rev-vdW-DF2 gives the reaction BO* → B* + O* on Si-terminated NbSi2(10-12) a stretched B-O bond length in the TS geometry (bond breaking) of 2.16 angstrom, a transition-state imaginary-mode wavenumber with immobile slab atoms, sign dropped of 187 1/cm, a q_Bader(ads) at the TS of -2.77 e and an E_ZPE(TS) − E_ZPE(IS) of -0.02 eV.
HSE06 on r2SCAN geometries predicts that the inclusion of four hexagonally stacked layers on (111) in ZnTe (F-43m) (both faces together, repeated every 57 Å) (remark: not checked against measurements; a shift away from the gap comes only from the repetition) has a theoretical band gap reduction of 0.005 eV, a valence-band offset relative to the perfect crystal (positive when the edge is higher) of 0.018 eV and a CBM shift relative to the perfect crystal of 0.013 eV.